Calculated properties

LaYAl2O6 (#44)
functional: r2SCAN
formation enthalpy: -3.67 eV per atom

Y4TaN5(110) surface (#79), 21.1 Å slab
functional: PBEsol
vacuum work function: 2.22 eV

AgTl2AsSe4 (#1), neutral H_{i}, supercell of 32 atoms
functional: HSE06
calculated largest energy gap near the Fermi level: 0.932 eV
calculated energy separation between the highest filled and lowest empty states: 0.000 eV

NaTaN2 (#122), neutral Va_{Na}, supercell of 32 atoms
functional: HSE06
net magnetic moment of the simulation cell (spin only): 1 Bohr magnetons

δ-Pd2Al3, Si_{Pd}, substitution level 1/18
functional: r2SCAN
substitutional energy: 2.59 eV

Rh5In6 (#71)
functional: HSE06
near-Fermi-level density of states (DOS, window half-width ≈ 0.4 eV): 0.308 states/eV per atom

Ni5Ge (Cmme), (110) surface, 8.1 Å film
functional: HSE06
net spin moment: 0.61 μB/atom

AuSb (#62), In_{Sb}, substitution level 1/16
functional: LDA
near-Fermi-level density of states (DOS, window half-width ≈ 0.4 eV): 0.376 states/eV per atom

gamma-trititanium pentoxide, S_{O} (site 1 of 3), substitution level 1/20
functional: LDA
remark: doubtful: it includes the strain energy of another functional's geometry
substitutional energy: 4.37 eV

NbAu(100) surface (#67), 7.2 Å slab
functional: HSE06
vacuum work function: 4.23 eV

Au2Cu8Si(100) surface (#12), 6.3 Å slab
functional: r2SCAN+SOC
remark: doubtful: it includes the strain energy of another functional's geometry
γ_surf: 1.52 J/m^2

ThCo, (001) film, approximately 8 Å thick, with Ru on the outermost Co sites
functional: PBEsol
vacuum work function: 3.53 eV

La2Pd5Pt3Al6 (#6)
functional: r2SCAN
cell volume per atom: 17.7 Å³/atom

Pb5S3Se2 (C2/m), (100) surface, 12.2 Å film
functional: HSE06
calculated bandgap energy: 1.51 eV

In2BiO2 (Fmmm)
functional: PBEsol
calculated bandgap energy: 0.00 eV

WPd3(100) surface (#139), 5.8 Å slab
functional: TM
calculated bandgap energy: 0.00 eV

Sc2FeC2 (#12), Mn_{Fe}, substitution level 1/6
functional: PBEsol+DMFT
maximum long-time d-shell magnetic moment in the paramagnetic phase: 0.572 Bohr magnetons
largest equal-time local magnetic moment of any d shell: 1.875 Bohr magnetons

ZrTi2Nb6 (C2/m), (110) surface, 8.3 Å film
functional: PBEsol
γ_surf: 2.36 J/m^2

β-bismuth ferrite(100) surface, 11.1 Å slab
functional: HSE06
remark: not the ground state
avg. NN distance r_NN: 2.030 Å
extent of the slab's atomic coordinates along the surface normal: 10.37 Å
minimum atomic pair distance r_min: 1.879 Å

In4Ga2PAs5 (#1)
functional: HSE06
calculated largest energy gap near the Fermi level: 0.678 eV
calculated energy separation between the highest filled and lowest empty states: 0.678 eV

BaTi2Nb2O6 (#65), N_{O} (6-fold site), substitution level 1/18
functional: r2SCAN
a: 5.800 Å
cell length b: 5.814 Å
lattice parameter c: 8.242 Å
⟨d⟩ from the doped site to its 2 NNs: 1.863 Å
ΔV_atom/V_atom: 0.641 %

La3Ni3Au3Sn5Sb (#3), well-separated dopants
functional: r2SCAN
shortest Sb–Sb distance: 6.299 Å

Rh2Ni3, (0001) film, ~10 Å thick ({111} of the parent cubic lattice)
functional: PBEsol
a: 2.587 Å
avg. NN distance r_NN: 2.544 Å
thickness between the outermost atoms: 8.287 Å

Ca4MgAg (#123), In_{Mg}, 11.1% In doping
functional: PBEsol
near-Fermi-level density of states (DOS, window half-width ≈ 0.4 eV): 0.879 states/eV per atom

CoGa2Al6(001) surface (#71), 6.2 Å slab
functional: r2SCAN+rVV10
γ_surf: 1.13 J/m^2

sodium thiophosphate (Na3PS4) (#31)
functional: LDA
median of the energy distribution of optical transitions: 6.763 eV

ZrCoNiZn(110) surface (#216), 4.2 Å slab
functional: PBEsol
vacuum work function: 3.82 eV

α-gallium(III) oxide (#167), Au_{Ga}, substitution level 1/16
functional: PBEsol+SOC
net magnetic moment of the simulation cell (spin only): 1.951 Bohr magnetons
maximum local spin moment: 0.849 Bohr magnetons
maximum on-site orbital magnetic moment (absolute value): 0.287 Bohr magnetons

GaAl2B2N5 (#44)
functional: PBEsol
G_VRH: 160.5 GPa
VRH Young's modulus: 396.1 GPa
polycrystalline Poisson's ratio ν (Hill average): 0.234
Vickers hardness (empirical model): 24.24 GPa
polycrystalline longitudinal elastic wave velocity v_l: 10.55 km s⁻¹

6H-BTO, S_{O} (site 1 of 2), substitution level 1/18
functional: HSE06
calculated largest energy gap near the Fermi level: 2.167 eV
calculated energy separation between the highest filled and lowest empty states: 2.167 eV
expt.: undoped BaTiO3 (P4mm): band gap 3.15 eV

Zr6PS9Te2, sheet, small pair separation
functional: CHGNet 0.3.0 (machine-learned potential)
defect pairing energy (negative when pairing is favourable): -0.010 eV

Hf2TiCrC4 (C2/m), (010) surface, 6.3 Å film
functional: PBEsol
near-Fermi-level density of states (DOS, window half-width ≈ 0.2 eV): 0.477 states/eV per atom
maximum local spin moment: 0.000 Bohr magnetons